Computed values

vdW-DF-C09 gives CoCr₂Se₄ in C2/m ((001) biaxial strain, ε = -1.5%) a magnetization M of 0.9 μB per atom.
HSE06 gives CrPSiO in Pmc2₁ (parallel spins) a magnetization M of 1.2 μB per atom.
rMS-RPBEl predicts that MnFe₅Al₆ in P4/mmm has a magnetization M of 0.4 μB per atom.
MS1 gives CrTi₂HfC₂N₂ in Cm (Cm-ordered, unlike-pair fraction 29%) a magnetization M of 0.3 μB per atom.
r2SCAN predicts that Na₂OsRuF₁₂ in C2 (remark: doubtful: the cells may be in different spin or electronic states, so their differences needn't come from the stated change) has a magnetization M of 0.4 μB per atom.
r2SCAN predicts that Sc₃HfCo₄ in Pmmm ((001) biaxial strain, ε = -0.75%) has a magnetization M of 0.2 μB per atom.
HISS predicts that SrEu4Mg in P4/mmm has a magnetization M of 5.1 μB per atom.
HSE06+D3 gives IrAsO₂F₆ in Cmmm a magnetization M of 0.2 μB per atom.
r2SCAN gives MnAu₄Mg₃ in I4/mmm a magnetization M of 0.5 μB per atom.
r2SCAN gives Mo₃InO₉ in P6mm (+3.6% uniaxial deformation along [0001], cell otherwise fixed) a magnetization M of 0.1 μB per atom.
LDA predicts that C₃₀H₁₅IN₉ in P1 (at p = 4 GPa) has a magnetization M of 0.0 μB per atom.
LDA (VWN) gives Co3Ga in Fm-3m a magnetization M of 1.0 μB per atom.